{"formula": "Ti₂WMn₃", "sg": "#123", "xc": "PBEsol+DMFT", "calculated band gap [eV]": 0.00}
{"formula": "In₂AlN₂As", "sg": "#156", "xc": "PBEsol+D3(BJ)", "calculated band gap [eV]": 0.00}
{"formula": "AgCuAlInTe4", "sg": "I-4", "xc": "HSE03", "calculated band gap [eV]": 0.83}
{"formula": "C₂₆H₁₆S₂", "sg": "#13", "xc": "r2SCAN+D4", "calculated band gap [eV]": 2.61}